Within PET-MAD-S 1.6 (machine-learned potential), the rubidium lutetium fluoride RbLuF4 [R-3m] is found to have a lowest optical phonon frequency at Γ (imaginary shown as negative) of 65.01 cm-1.
Within r²SCAN, 3C-silicon carbide [F-43m] (-1% [001] uniaxial strain) is found to have a lowest optical phonon frequency at Γ (imaginary shown as negative) of 801.3 cm-1.
Within rigid-ion Morse (force field), argutite (germanium dioxide) (biaxial ε∥ = +2.25%, (110) plane) is found to have a lowest optical phonon frequency at Γ (imaginary shown as negative) of 193.6 cm-1.
PtAl2 (platinum dialuminide) [I4/mmm] was studied in PBE, where its lowest optical phonon frequency at Γ (imaginary shown as negative) equals 146.1 cm-1.
A sheet of MoSe2 (on the lattice of NbSe2) was studied in PBEsol, where its lowest optical phonon frequency at Γ (imaginary shown as negative) equals 160.6 cm-1.
Within MACE-MPA-0 (machine-learned potential), Ca3ZnO4 [Pm-3m] is found to have a lowest optical phonon frequency at Γ (imaginary shown as negative) of -136.0 cm-1.
Within WC, the Na-Mg-Sn compound Na2MgSn [P63/mmc] (+2% [0001] uniaxial strain, lateral dimensions fixed) is found to have a lowest optical phonon frequency at Γ (imaginary shown as negative) of 54.52 cm-1.
GeSi3C3Sn [P3m1] was studied in GFN1-xTB (tight binding), where its lowest optical phonon frequency at Γ (imaginary shown as negative) equals 32.36 cm-1.
Within PBE, AlBN2 [R3m] is found to have a lowest optical phonon frequency at Γ (imaginary shown as negative) of 304.5 cm-1, a relative permittivity εr (electronic contribution, averaged over directions) of 4.859, a direction-averaged n(0) of 2.204 and a birefringence (ne − no) of -0.025.
A 2D slab of tin platinum selenide SnPtSe4 (uniaxial ΔL/L0 = -1.2% along the in-plane direction orthogonal to a shortest lattice vector) was studied in PBE, where its lowest optical phonon frequency at Γ (imaginary shown as negative) equals 77.70 cm-1.
Within PBE, the Li-Mg-Pt compound LiMg2Pt [Fm-3m] (biaxial ε∥ = -1%, (111) plane) is found to have a lowest optical phonon frequency at Γ (imaginary shown as negative) of 153.1 cm-1.
Within PET-OMat-S (machine-learned potential), NiAs-type NiTe [P63/mmc] (-3% uniaxial strain along [0001]) is found to have a lowest optical phonon frequency at Γ (imaginary shown as negative) of 91.21 cm-1.
the lanthanum yttrium ruthenium antimonide LaYRu4Sb4 [C2/m] was studied in MACE-MPA-0 (machine-learned potential), where its lowest optical phonon frequency at Γ (imaginary shown as negative) equals 47.16 cm-1.
ZrNbCN [P4/mmm] (-1.5% uniaxial strain along [001], other dimensions held) was studied in PBEsol, where its lowest optical phonon frequency at Γ (imaginary shown as negative) equals 207.6 cm-1.
Ga2O3 (gallium oxide) [R3m] was studied in AM05, where its lowest optical phonon frequency at Γ (imaginary shown as negative) equals 120.2 cm-1.
Cu2CdSnO4 [C2/m] was studied in PBEsol, where its lowest optical phonon frequency at Γ (imaginary shown as negative) equals 78.34 cm-1.
the lithium niobium sulfide LiNbS3 [P4mm] was studied in PBEsol, where its lowest optical phonon frequency at Γ (imaginary shown as negative) equals -76.70 cm-1.
alpha-MoB2 [P6/mmm] (-3% biaxial strain in the (0001) plane) was studied in PET-OMAD-S (machine-learned potential), where its lowest optical phonon frequency at Γ (imaginary shown as negative) equals 348.8 cm-1.
B4NAsSb2 [R3m] was studied in MACE-MPA-0 (machine-learned potential), where its lowest optical phonon frequency at Γ (imaginary shown as negative) equals -336.3 cm-1.
the tantalum niobium phosphide TaNb3P4 [Pmm2] was studied in MACE-MPA-0 (machine-learned potential), where its lowest optical phonon frequency at Γ (imaginary shown as negative) equals 81.79 cm-1.
AlF3 [Pm-3m] (+3% uniaxial strain along [001], other dimensions held) was studied in PBEsol, where its lowest optical phonon frequency at Γ (imaginary shown as negative) equals 214.6 cm-1, its relative permittivity εr (electronic contribution, averaged over directions) equals 1.915, its direction-averaged n(0) equals 1.384 and its birefringence (ne − no) equals 0.007. Measurements on unstrained AlF3 (R-3c) find a refractive index of 1.376.
Na4SSe [P4/mmm] (biaxial ε∥ = +2%, (001) plane) was studied in PBEsol, where its lowest optical phonon frequency at Γ (imaginary shown as negative) equals 109.0 cm-1.
Mn2HfTiO6 [R3] was studied in SevenNet-0 (machine-learned potential), where its lowest optical phonon frequency at Γ (imaginary shown as negative) equals 120.8 cm-1.
Within PBEsol, the tantalum zirconium silicide TaZrSi2 [R-3m] (+2% (0001) biaxial strain, out-of-plane dimension fixed) is found to have a lowest optical phonon frequency at Γ (imaginary shown as negative) of 134.5 cm-1.
MgHgSe2 [R3m] was studied in SevenNet-l3i5 (machine-learned potential), where its lowest optical phonon frequency at Γ (imaginary shown as negative) equals 38.50 cm-1.
ZrTiO4 [I-4m2] (-3% biaxial strain in the (001) plane) was studied in PBEsol, where its lowest optical phonon frequency at Γ (imaginary shown as negative) equals 71.88 cm-1.
Within PBE+D3(BJ), 2H-WSSe [P63mc] (shear strain of +1.5% between the [1-100] and [11-20] directions) is found to have a lowest optical phonon frequency at Γ (imaginary shown as negative) of 28.28 cm-1, a relative permittivity εr (electronic contribution, averaged over directions) of 12.45 and a direction-averaged n(0) of 3.529.
Within PET-OMAD-S (machine-learned potential), CaGaGeH [P3m1] (-1% biaxial strain in the (0001) plane) is found to have a lowest optical phonon frequency at Γ (imaginary shown as negative) of 143.3 cm-1.
Within MACE-MPA-0 (machine-learned potential), Ag3In3Sn2 [Pm] is found to have a lowest optical phonon frequency at Γ (imaginary shown as negative) of 34.49 cm-1.
Within MACE-MPA-0+D3(BJ) (machine-learned potential), the scandium indium oxide ScInO3 [R3c] is found to have a lowest optical phonon frequency at Γ (imaginary shown as negative) of 139.8 cm-1.
LuBiAl2O6 [Fm-3m] was studied in MACE-MPA-0 (machine-learned potential), where its lowest optical phonon frequency at Γ (imaginary shown as negative) equals -286.3 cm-1.
Within PBEsol, rock-salt niobium carbide (biaxial ε∥ = +2.4%, (001) plane) is found to have a lowest optical phonon frequency at Γ (imaginary shown as negative) of 463.5 cm-1.